We ran RPBE ΔSCF on r²SCAN+rVV10 geometries on a surface Rh atom (bonded to 9 Rh, and to O of the adsorbate; 0.1 Å above the adsorbate-free surface's top heavy atom) beside intact adsorbed AlMe2(OiPr) on pristine Rh(111) (surface concentration Γ = 1.01 nm⁻²) (remark: its lab check passed, but had no case like this; partly dissociated, with a bond stretched by over 18%; at best metastable, as a reacted form is lower) and found that its Rh 3d5/2 core-level binding energy relative to EF (calibrated against one experimental peak) is 307.14 eV and its Rh 3d5/2 binding energy shift relative to the substrate peak is -0.08 eV.